First-principles data

Mn3Sn2Se2 (space group R-3m) by PBEsol -> D_calc 7.875 g cm⁻³, average nearest-neighbour interatomic distance 2.447 angstrom, length of lattice vector a 5.391 angstrom, unit-cell edge length c 14.08 angstrom, average distance from the Se site to its 3 nearest neighbors 2.324 angstrom